## CH3CH2C adsorbate on Ru/Si-terminated RuSi(110) in the CsCl structure
optB88-vdW//rev-vdW-DF2 results
remark: the same calculation in rev-vdW-DF2 missed its lab check
formation energy (against CH4(g) and H2(g)): 2.44 eV

## one absorbed water molecule (undissociated or split into a hydroxyl pair) in an amorphous oxide with cation ratio In:Ga:Zn = 3:1:2, at a site beside a void where it rests at charge 0 as two hydroxyls, with O bonded to Zn at 1.97 Å, Zn at 2.04 Å, In at 2.34 Å, and O bonded to Zn at 1.95 Å, Zn at 2.16 Å, In at 2.28 Å, Fermi level at the conduction band minimum, against water vapour
HSE06 results
remark: a learned potential made the glass; not checked against measurements, and a related check on crystals missed; without dispersion; one site in one model
formation energy (charge 0): -0.39 eV

## Al(N(CH3)3) adsorbed on Ir(111)
RPBE//rev-vdW-DF2 results
remark: the same calculation in rev-vdW-DF2 missed its lab check
formation energy (against Al(s), CH4(g), NH3(g) and H2(g)): 1.02 eV

## Pt(CH2CHCH2) adsorbed on Pt(111)
r2SCAN+rVV10//rev-vdW-DF2 results
remark: the same calculation in rev-vdW-DF2 missed its lab check
formation energy (against Pt(s), CH4(g) and H2(g)): 2.55 eV

## CCHNC(ads) on CoSi(100) with Co/Si termination
r2SCAN+rVV10//rev-vdW-DF2 results
remark: the same calculation in rev-vdW-DF2 missed its lab check; the slab's lower magnetic state isn't used
formation energy (against CH4(g), NH3(g) and H2(g)): 5.72 eV

## CHOH* on CO-precovered Ru(0001), 5.9 CO nm⁻², in-plane cell area 1.02 nm²
optB88-vdW//rev-vdW-DF2 results
remark: the same calculation in rev-vdW-DF2 missed its lab check on clean surfaces; an adsorbed state may be short-lived
formation energy (against CH4(g), H2O(g) and H2(g)): 1.06 eV

## Cl on O's site in amorphous In-Ga-Zn oxide (In:Ga:Zn = 2:1:2), at an O site originally bonded to Zn at 1.98 Å, In at 2.08 Å, In at 2.09 Å, Fermi level at the conduction band minimum, against ½Cl2 and ½O2
DD-PBE0 results
remark: a learned potential made the glass; not checked against measurements; one site in one model
formation energy (charge +1): 1.55 eV

## (N2)_i in amorphous In–Ga–Zn–O (In:Ga:Zn = 5:1:3), mean of sites neighboring voids, εF at the CBM, chemical potential set by N2 gas
DD-PBE0 results
remark: a learned potential made the glass; not checked against measurements; without dispersion
formation energy (charge 0): 1.54 eV

## an interstitial O2 molecule in amorphous In-Ga oxide (In:Ga = 1:2), at a site beside a void where it rests at charge 0 as a triplet O2 molecule, with O bonded to no metal, and O bonded to no metal, Fermi level at the conduction band minimum, against O2 gas
HSE06 (relaxed in HSE06) results
remark: a learned potential made the glass; not checked against measurements, and a related check on crystals missed; without dispersion; one site in one model; includes a lasting rearrangement of the glass
formation energy (charge -2): 0.25 eV

## Mo(cyclo[CCHCHCHCHCH]) adsorbed on Si-terminated hexagonal MoSi2(10-11)
RPBE//rev-vdW-DF2 results
remark: the same calculation in rev-vdW-DF2 missed its lab check
formation energy (against Mo(s), CH4(g) and H2(g)): 7.30 eV

## substitutional F on the O site in amorphous In-Zn-O (In:Zn = 1:3), O site with original O–Zn bond lengths of 1.92, 1.96, 1.99 and 2.02 Å, EF at the CBM, referenced to ½F2 and ½O2
r2SCAN results
remark: a learned potential made the glass; not checked against measurements; one site in one model; includes a lasting rearrangement of the glass
formation energy (charge +1): -1.72 eV

## CH3N(CH2)CHCHN(CH2)CH3 adsorbate on Ni-terminated δ-Ni2Si(100) (lattice axes b < a < c)
rev-vdW-DF2 results
remark: this method missed its lab check
formation energy (against CH4(g), NH3(g) and H2(g)): 5.12 eV

## CH3C(CH2)N adsorbed on the Co(0001) surface
rev-vdW-DF2 results
remark: this method missed its lab check
formation energy (against CH4(g), NH3(g) and H2(g)): 2.17 eV

## BC adsorbed on Rh(211)
optB88-vdW//rev-vdW-DF2 results
remark: the same calculation in rev-vdW-DF2 missed its lab check
formation energy (against BH3(g), CH4(g) and H2(g)): -0.18 eV

## CH3N(C)CHC adsorbed on the Ni(111) surface
r2SCAN+rVV10//rev-vdW-DF2 results
remark: the same calculation in rev-vdW-DF2 missed its lab check
formation energy (against CH4(g), NH3(g) and H2(g)): 5.54 eV

## BO(ads) on IrAl(110) with Al/Ir termination
RPBE//rev-vdW-DF2 results
remark: the same calculation in rev-vdW-DF2 missed its lab check
formation energy (against BH3(g), H2O(g) and H2(g)): -1.83 eV